At the r2SCAN+rVV10 level, a free-standing (101) slab of polar orthorhombic (Pca21) HfO2 with 8 cation layers (polar axis along c, clean surfaces) (remark: not checked against measurements; includes the effect of the field from its faces' net charge; it may have no barrier to the lower form; only metastable) shows an energy above the lowest structure found for this film of 78 meV per cation.